When LaFeO3 (lanthanum iron oxide) [Imma] is calculated with HISS (remark: doubtful: it includes the strain energy of another functional's geometry), the E − E(P4/mbm) is -31.05 meV atom⁻¹.